ωB97M-V//ωB97X-D3(BJ) run on gaseous CFICF (remark: not checked against measurements) finished: adiabatic ionisation energy to the rearranged cation = 8.92 eV
PBE0-D3(BJ)/SMD//B3LYP-D4 run on process H2O2 + SiBr(SiH3)3 → HBr + Si(OOH)(SiH3)3 in the aqueous phase, un-ionized molecules at 1 M in pure water, without explicit solvation (remark: checked against only a few measurements) finished: ΔG at 25 °C = 49.3 kJ/mol
PBE0-D3(BJ)/SMD//B3LYP-D4 run on acid hydrolysis of the Si–N bond in the silicon nitride cluster model Si(NHSiH3)(NH2)2-NHSiH3 by H3O⁺ in aqueous solution, microsolvated by 3 extra waters, 1 mol/L etchant, associative route (remark: this method missed its lab check) finished: G(INT4, adduct) − G(separated reactants) at 25 °C = -39.4 kJ/mol, Gibbs free energy of the fifth transition state (Si–N bond cleavage) relative to the separated reactants at 25 °C = -27.6 kJ/mol, relative free energy of the product complex (PC) at 25 °C, with the sum of the isolated reactants set to zero = -95.9 kJ/mol
HSE06-D3(BJ)//r²SCAN+rVV10 run on otherwise H-covered 4H-SiC(000-1) with bilayer steps, reaction F* + H* → HF(g) (recombinative desorption) at an atom of a step's edge and a top atom bonded to it (Si-F and C-H), 2.62 nm² cell (remark: not checked against measurements) finished: reaction energy with products at infinite separation = 4.34 eV, ΔEr to the adsorbed product state, prior to desorption = 4.02 eV, E_des (product) = 0.32 eV
LC-ωPBE-D3(BJ)/SMD//B3LYP-D4 with no outer waters run on [Au(H2O)4]³⁺ + C2H2N3⁻ ⇌ [Au(C2H3N3)(OH)(H2O)2]²⁺ + H2O in water, ligand, in any protonation state: 1,2,4-triazole (remark: the same calculation in ωB97M-V/SMD missed its lab check; the method's mean absolute error on like measurements is 8.8 log units) finished: log₁₀ K_bind (25 °C) = 48.8
B3LYP-D4/C-PCM with no outer waters run on [Ni(C2H3O2)(OH)(H2O)4] dissolved in water, octahedral, triplet, ligand bound by 1 carboxyl O; ligand, in any protonation state: acetate finished: r(Ni–O_carboxyl) = 2.074 Å, length of the Ni–O(H) bond = 1.978 Å, shortest nickel–water bond length = 2.136 Å, longest Ni–O(aqua) distance = 2.157 Å
PBEsol run on C-type Y2O3, Vac_O-mediated C_O diffusion, path: the lowest for long-range travel, charge 0 (remark: not checked against measurements) finished: migration energy = 2.45 eV
PBE0-D3(BJ) on r²SCAN+rVV10 geometries run on hydrogenated amorphous SiC with 42 atomic percent hydrogen (simulated as Si40C44H60), one CH4 molecule, guest in the most stable position of one cell, its centre 2.24 Å from the nearest atom of the empty glass, nearest guest–host pair H–H at 2.03 Å (remark: not checked against measurements; the glass is a bond-switching model) finished: E_sol (vs. free gas, < 0 if bound) = 0.03 eV
scalar-relativistic CCSD(T) run on pair of neutral S and Ba atoms in vacuum, lowest-lying state found, unrestricted orbitals (remark: unlike r2SCAN's) finished: Nα − Nβ at R = 1.3 Å = 0.00
ωB97M-V//ωB97X-D3(BJ) run on gaseous In(SH), name: (sulfanyl)indium finished: cation energy change on optimisation from the neutral molecule's geometry = 0.00 eV, energy change on structural relaxation of the anion after vertical electron attachment = -0.08 eV
rev-vdW-DF2 run on SiFI2 adsorbed on Co/Si-terminated CoSi(100) (remark: some starts fell apart, so it may be short-lived) finished: net QTAIM charge on the adsorbate = -0.11 e, ΔWF on adsorption, 1.17 nm² per adsorbate = 0.23 eV, upper end of the adsorbate's harmonic vibrational spectrum = 812 cm^-1
transition-state theory on optB88-vdW//r²SCAN+rVV10 run on surface product of (t-BuN)2Mo(NMe2)2 + O-H* → O-Mo(N-t-Bu)2(NMe2)* + NHMe2 on a-Al2O3 with 7.2 OH sites per square nanometer, reaction Mo(NtBu)2(NMe2)* + H2 → MoH(NtBu)2* + HNMe2, 2.22 nm² surface unit cell, gas-phase pressure of 10 Pa (remark: not checked against measurements; one patch of a glass that a learned potential made; the precursor's own reaction is doubtful; the slab has a lower form) finished: kB T² d ln k/dT for the reaction from the adsorbed state at 250 °C = 1.33 eV, decadic logarithm of the rate coefficient in s⁻¹ for reaction out of the adsorbed state at 250 °C = -2.3, log kb (base 10, backward reaction, s⁻¹) at 250 °C = 4.2, kB T² d ln k_des/dT for the gaseous product at 250 °C = 1.13 eV, log10 of the desorption rate constant of the gaseous product in s⁻¹ at 250 °C = 7.4, log10 γ (γ = reaction probability per collision) at 250 °C = -15.3
LC-ωPBE-D3(BJ)/SMD//B3LYP-D4 run on wet-etch reaction in which aqueous OH⁻ breaks the Si-Si bond of silicon modeled as a SiH2F-SiH3 cluster, microsolvated by 3 extra waters, 1 mol/L etchant, associative route (remark: this method missed its lab check; in ωB97M-V/SMD it lies below a neighboring minimum, so is no barrier from that side) finished: ΔG(TS3, H transfer) vs. separated reactants at 25 °C = 7.7 kJ/mol
harmonic transition-state theory on optB88-vdW//rev-vdW-DF2 run on the reaction Ir(CH2CHCH2)2* → Ir(CH2CHCH2)(CH2CHCH)* + H* on Si-terminated IrSi(011) (axes b < a < c) (remark: the same calculation in rev-vdW-DF2 missed its lab check on barriers) finished: log10 of the rate constant of the forward reaction in s⁻¹ at 200 °C = 5.4, log10 of the rate constant of the forward reaction in s⁻¹ at 300 °C = 7.0, log10 of the rate constant of the forward reaction in s⁻¹ at 400 °C = 8.1, log10 of the site-normalized backward rate constant in s⁻¹ at unit coverages, 300 °C = 6.7
harmonic transition-state theory on RPBE//rev-vdW-DF2 run on the reaction cyclo[CCHCHCHCH]* → cyclo[CCCHCHCH]* + H* on Si-terminated TaSi2(10-12) finished: log10 of the rate constant of the forward reaction in s⁻¹ at 200 °C = 3.0, log10 of the rate constant of the forward reaction in s⁻¹ at 300 °C = 4.8, log10 of the rate constant of the forward reaction in s⁻¹ at 400 °C = 6.1
r²SCAN with semicore states run on low-density a-InGaZnO4 model with ρ = 5.24 g·cm⁻³, Ga atom (bonded to 4 O at 1.80 to 1.89 Å) (the lower in coupling of 2 such), quenched sample no. 2, free of defects (remark: such values missed their lab check; a learned potential made the glass; the sign means little, as η is near 1) finished: NQCC C_Q for Ga-71 = -19.2 MHz